First-principles data

| Compound | Symmetry | System | Theory | Remark | Result |
|---|---|---|---|---|---|
| the gas-phase dissociation Rh(C2H4) → Rh + C2H4 | - | - | PBE0-D3(BJ)//ωB97X-D3(BJ) | not checked against measurements; a ground state's spin is unsure; an atom's spin-orbit lowering may be too small | bond dissociation energy at 0 K 1.79 eV |
| dissociative electron attachment to gas-phase GaHF₂ yielding H⁻ and GaF₂ | - | - | ωB97M-V//ωB97X-D3(BJ) | not checked against measurements | thermochemical threshold energy at 0 K 2.62 eV |
| unimolecular decomposition of TiCl₂Br(g) to TiCl₂(g) and Br(g) | - | - | r2SCAN-D4//ωB97X-D3(BJ) | not checked against measurements | bond dissociation energy at 0 K 4.05 eV |
| amorphous Ga-Zn oxide (Ga:Zn = 1:1) | - | O atom (bonded to 4 Zn at 1.92 to 2.21 Å), defect-free, quenched sample 2 | r2SCAN | such values missed their lab check; a learned potential made the glass | quadrupole coupling C_Q of ¹⁷O 3.38 MHz; field-gradient asymmetry η 0.68 |
| single gas-phase pair of neutral Ga and Se atoms | - | lowest electronic state found, relative to the separate atoms | scalar-relativistic CCSD(T) | not checked against measurements | interaction energy (0.25 Å apart) 10695.6 eV; interaction energy (0.6 Å apart) 936.8 eV; interaction energy (0.7 Å apart) 543.7 eV; interaction energy (0.8 Å apart) 304.2 eV; interaction energy (0.9 Å apart) 177.5 eV; interaction energy (1 Å apart) 107.9 eV |
| gas-phase dissociation MoO2Cl(OEt)⁺ → MoOCl(OEt) + O⁺ | - | - | ωB97M-V//ωB97X-D3(BJ) | not checked against measurements; the ion is at best metastable | dissociation energy at 0 K 9.39 eV |
| α-quartz SiO2 | P3221 | C on O's site next to interstitial F, charge +1, C1 symmetry, local vibrational mode: the 2nd highest of 2, an asymmetric Si-C-Si stretch, in a phonon gap | RPBE at r2SCAN's lattice | its lab check passed, but had no case like this | harmonic wavenumber 947 cm-1 |
| a-InGaZnO (In:Ga:Zn = 1:3:2) | - | In atom (neighbours O at 2.05, 2.12, 2.13, 2.17 and 2.29 Å; nearest metal Ga at 3.06 Å; 5.7 Å from the defect) at an O vacancy (charge +1; the missing O was bonded to 2 Ga and 2 Zn; nearest metals Zn at 1.4 Å, Ga at 1.8 Å, Zn at 2.3 Å, Ga at 2.3 Å and Ga at 3.4 Å) | HSE06 on r2SCAN geometries | not checked against measurements; a learned potential made the glass; this method's Ga and In couplings were 30 to 70% too small in two measured radicals; the isotropic part lacks core polarization; this form is never the stable one in HSE06 | isotropic ¹¹⁵In hyperfine coupling 23.9 MHz; principal ¹¹⁵In hyperfine value (smallest in size) 23.6 MHz; principal ¹¹⁵In hyperfine value (middle in size) 23.8 MHz; principal ¹¹⁵In hyperfine value (largest in size) 24.3 MHz |
| subsurface interstitial N under the Mo(111) surface | - | 1.9 N atoms/nm², most stable site 2.15 to 4.3 Å deep | rev-vdW-DF2 | - | largest displacement of a host atom 0.49 Å; strain energy of the host lattice 1.46 eV |
| unsupported 6-cation-layer (001) slab cleaved from ferroelectric o-HfO₂ (Pca21) | - | polar axis c, 1×2 cell, with 2 × (OH⁻ added on the positive face and H⁺ added on the negative face), doped with 2 In for Hf and 1 O vacancy per 52 Å² cell, dopants in the outermost cation layer at the polarization's positive face | r2SCAN+rVV10 | not checked against measurements; includes a lasting rearrangement of the host | mean effective coordination number of In 4.7; mean bond length of In 2.127 Å; mean Bader charge of In 1.92 e; shortest distance from In to In 3.63 Å; shortest distance from In to O vacancy 2.42 Å; mean change in the bond vectors far from the dopants 0.02 Å |
| gaseous RhF2Cl | - | name: chlorodifluororhodium | binary-encounter-Bethe (BEB) theory on Hartree-Fock orbitals with an ωB97M-V threshold | not checked against measurements; Hartree-Fock's electronic state may differ from DFT's | total electron-impact ionization cross section at 100 eV 8.63 Å²; total electron-impact ionization cross section at 200 eV 7.56 Å²; total electron-impact ionization cross section at 500 eV 4.83 Å²; total electron-impact ionization cross section at 1000 eV 3.03 Å² |
| (0001)-oriented hexagonal La₂O₃ with a hydroxyl-terminated surface carrying 10.0 OH sites per nm² | - | reaction BuSH → SBu* + H* (by S-H scission; BuSH = butanethiol), 1.20 nm² cell, gas at 10 Pa | transition-state theory on ωB97M-V//r2SCAN+rVV10 | r2SCAN+rVV10 missed its lab check on sticking probabilities; includes a rearrangement of the surface; no saddle was found; the product can fall back, so it assumes a further step that takes 1 s; the slab has a lower form; the surface has many forms, and lower ones may exist; with estimated vibrations | log10 of the net rate per site in s⁻¹, ignoring competing reactions (150 °C) 0.0; log10 of the net rate per site in s⁻¹, ignoring competing reactions (250 °C) -2.6; log10 of the net rate per site in s⁻¹, ignoring competing reactions (350 °C) -4.3; log10 of the net rate per site in s⁻¹, ignoring competing reactions (450 °C) -5.5 |